Compound & System & Method & Remark & O K-edge absorption cross section at the 1st of 3 peaks [Mb] & Peak absorption cross section at the oxygen K edge (2nd peak out of 3) [Mb] & O K-edge XANES intensity at the top of peak 3 of 3 (as a cross section) [Mb] \\
\hline
amorphous InGaZnO$_4$ & O atom (of a hydroxyl; neighbours In at 2.12 Å (which has 6 O), In at 2.13 Å (6 O); H at 0.963 Å; 0.96 Å from the defect) at interstitial H (charge +1; as a hydroxyl; nearest metals In at 2.6 Å, In at 2.7 Å, Ga at 3.0 Å, Ga at 3.0 Å and Zn at 3.4 Å), 1 eV broadening, energy scale calibrated to ZnO's measured peak & r2SCAN with half a core hole & not checked against measurements; a learned potential made the glass & 0.91 & 1.17 & 0.77 \\